First-principles data

- the reaction CH2NH* → CH2N* + H* on Al-terminated D023-ZrAl3(110): harmonic transition-state theory on r²SCAN+rVV10//rev-vdW-DF2 (remark: the same calculation in rev-vdW-DF2 missed its lab check on barriers) lg(k_fwd/s⁻¹) at 200 °C 2.4, lg(k_fwd/s⁻¹) at 300 °C 4.3, lg(k_fwd/s⁻¹) at 400 °C 5.7, base-10 logarithm of the per-site reverse rate constant in s⁻¹ at 300 °C and unit coverages -1.2, log₁₀ of the surface reaction probability per collision from the gas phase at 300 °C 0.0
- the reaction SiI2CH2CHCH2* → SiICH2CHCH2* + I* on Co/Si-terminated CoSi2(110): harmonic transition-state theory on RPBE//rev-vdW-DF2 lg(k_fwd/s⁻¹) at 200 °C 11.8, lg(k_fwd/s⁻¹) at 300 °C 12.0, lg(k_fwd/s⁻¹) at 400 °C 12.1